Calculated properties

| crystal | space group | case | method | remark | result |
|---|---|---|---|---|---|
| rhombohedral Sr4Pt2Pd | No. 166 | - | vdW-DF-C09 | - | mean density of states in a window of roughly ±0.4 eV centred on EF 0.298 states/eV per atom |
| monoclinic MgPbSn2Te4 | No. 10 | Sb_Pb defect, 1 in every 4 substituted | PBEsol | - | computed HOMO-LUMO gap 0.000 eV |
| monoclinic KSnFBr2 | No. 11 | - | HSE06+D3 | - | volume 28.2 Å3/atom |
| monoclinic LuInI6 | No. 5 | two-dimensional structure, 1-layer | rev-vdW-DF2 | - | valence band maximum below the vacuum level 6.49 eV |
| orthorhombic Sr2Ir4InGe3 | No. 21 | - | r2SCAN+D3(BJ)-ATM+SOC | - | mean density of states in a window of roughly ±0.4 eV centred on EF 0.422 states/eV per atom |
| V4Pd5 | - | slab model of the (001) surface, thickness t ≈ 7 Å | PBEsol | - | cell length a 8.197 Å; mean distance to the closest neighbouring atom 2.509 Å; thickness between the outermost atoms 5.658 Å |
| Ba2Al3 | P-1 | - | r2SCAN-L | - | mean density of states in a window of roughly ±0.4 eV centred on EF 0.591 states/eV per atom |
| orthorhombic PtGeTe | No. 29 | neutral V_Te defect, 24-atom host supercell, chemical potentials taken from the elemental phases | PET-OMAD-S (machine-learned potential) | - | formation energy E_f 2.39 eV |
| orthorhombic OsGa2 | No. 70 | (0 0 1) slab, film 8.7 angstroms in thickness | LAK | doubtful: it includes the strain energy of another functional's geometry | surface formation energy 1.61 J/m2 |
| cubic BaSi2 | - | - | r²SCAN | - | computed HOMO-LUMO gap 0.182 eV |
| BiSbTe2Se | - | two-dimensional structure | LAK | doubtful | conduction band minimum below the vacuum level 4.38 eV |
| In7AlPAs7 | Pmm2 | neutral In vacancy (site 4 of 7), 32-atom cell, from the pure elements | HSE06 | doubtful: it includes the strain energy of another functional's geometry | formation energy E_f 4.52 eV |
| rhombohedral Cu2MoCl6 | No. 146 | - | PBEsol+DMFT | - | largest long-lived d-shell local moment in the paramagnetic state 2.176 μ_B; largest equal-time local magnetic moment of any d shell 2.594 μ_B |
| trigonal La2LuScO6 | No. 156 | - | HSE06 | - | computed minimum direct band gap 5.340 eV |
| hexagonal Ca3Sn | No. 194 | (0001) slab, film 11.1 angstroms in thickness | r2SCAN+SOC | - | surface formation energy 0.72 J/m2 |
| orthorhombic PtNi3 | No. 65 | neutral H_i defect, 32-site supercell | GAM | - | mean density of states in a window of roughly ±0.4 eV centred on EF 1.381 states/eV per atom; degree of spin polarisation around EF -75.13 %; total spin moment per cell 19.98 μ_B; maximum local spin moment 0.789 μ_B |
| LiBaGaP2 | C2/m | (100) surface, 5.4 Å film | HSE06 | - | valence band maximum below the vacuum level 3.98 eV |
| cubic Mg3Gd | No. 225 | (1 1 0) slab, film 7.7 angstroms in thickness | LDA (VWN) | not the ground state; doubtful | mean density of states in a window of roughly ±0.2 eV centred on EF 1.214 states/eV per atom |
| orthorhombic In2PSb | No. 38 | (1 1 0) slab, film 3.6 angstroms in thickness | r²SCAN | - | surface formation energy 0.30 J/m2 |
| hexagonal Ti4InSiC2 | No. 187 | B_C defect, 1 in every 8 substituted | r²SCAN | - | cell length a 3.105 Å; lattice parameter c 13.47 Å; average of the 6 shortest interatomic distances from the doping site 2.163 Å; volume change per atom 0.912 % |
| tetragonal Hf2PdCu | No. 123 | (1 1 0) slab, film 6.9 angstroms in thickness | HISS | - | computed electronic band gap 0.00 eV |
| hexagonal CsScS2 | No. 194 | (11-20) slab, film 3.8 angstroms in thickness | HSE06 | - | valence band maximum below the vacuum level 5.51 eV |
| NaBi2NbO6 | P21/c | (010) surface, 6.0 Å film | PBEsol | - | valence band maximum below the vacuum level 5.96 eV |
| hexagonal BaAuCu | No. 187 | Cd_Au defect, 1 in every 8 substituted | HSE06 | doubtful | mean density of states in a window of roughly ±0.4 eV centred on EF 0.363 states/eV per atom |